CsH$_2$KS$_2$ in Pm, monoclinic by HISS (remark: doubtful: it includes the strain energy of another functional's geometry) -> excess enthalpy over a mechanical mixture of R3m KHS and R3m CsHS 23.97 meV per atom